Simulation summary

crystal; symmetry; functional; remark; formation energy [eV per atom]
barium lanthanum sulfide Ba3La4S9; R3, #146; DFT-PBEsol; -; -2.12
Pd-Ni-Al compound PdNi2Al; P4/mmm, #123; MACE-MPA-0 (machine-learned potential); -; -0.46
Li3InAl2Se6; I-4; r2SCAN+D3(BJ); -; -1.19
GaAl2BAs4; P3m1, #156; DFT-HSE06; -; -0.27
Rb2MoI4Br2; I4/mmm, #139; r2SCAN+rVV10; -; -1.31
Heusler TaRu2Al; Fm-3m; MACE-MPA-0 (machine-learned potential); -; -0.73
francium cesium copper bromide Fr3CsCuBr3; Amm2, #38; DFT-PBEsol; -; -1.20
Ti3MoC2N2; Cmmm, #65; DFT-PBEsol; -; -1.20
Rh-Al compound Rh3Al; I4/mmm, #139; rev-vdW-DF2; doubtful: it includes the strain energy of another functional's geometry; -0.45
lanthanum aluminum germanide La3Al4Ge2; P-62m, #189; DFT (LDA); -; -0.60
Ti3VC3N; R3m, #160; DFT-r2SCAN; -; -1.18
hafnium silicide HfSi2; P6222, #180; RPA@r2SCAN; -; -0.40
KNaS2O5; P21/m, #11; BLYP; doubtful: it includes the strain energy of another functional's geometry; -1.53
SrPd2SiP; I4mm, #107; r2SCAN+SOC; -; -0.87
Mn3ReGa4Si4; I4mm; DFT-PBEsol; -; -0.35
ordered AlSe0.75S0.25; Cm, #8; r2SCAN+D4; -; -0.88
Ag2ZnSnSTe3; Cm, #8; PET-OMat-S (machine-learned potential); -; -0.25
SrMn2P2; P-3m1; DFT-HSE06; doubtful: it relaxed to a cell whose proportions differ from the given one's by over 8%; -0.88
V-Ir compound V8Ir; I4/mmm, #139; DFT-PBEsol; -; -0.23
manganese nitride Mn6N; P-31m, #162; DFT-PBEsol; -; -0.21
Ba-Sr-Na compound Ba2SrNa; Pmmm, #47; DFT (LDA); -; 0.04
BiIn2ScTe6; Cm; rVV10; -; -0.43
In5GaSb5As; P3m1; DFT-r2SCAN; -; -0.24
Mg4HgSeTe4; I-4, #82; MS0; doubtful: it includes the strain energy of another functional's geometry; -0.90